Calculated properties

1. cesium silver yttrium bromide CsAgYBr6 [C2]: r²SCAN+rVV10 electron effective mass m_n* (density of states) 7.4 m_0, 300 K effective density of conduction-band states N_C 5e+20 cm⁻³, energy offset of the next same-spin conduction band 3.69 eV, hole effective mass 21 m_0, m_h* (DOS) 8.9 m_0, valence-band effective DOS at 300 K 6.7e+20 cm⁻³
2. barium calcium phosphide Ba2CaP2 [P2_1/c]: r²SCAN+rVV10 electron effective mass m_n* (density of states) 2.0 m_0, 300 K effective density of conduction-band states N_C 7.2e+19 cm⁻³, CB1–CB2 separation 0.14 eV, hole effective mass 3.4 m_0, m_h* (DOS) 4.4 m_0, valence-band effective DOS at 300 K 2.3e+20 cm⁻³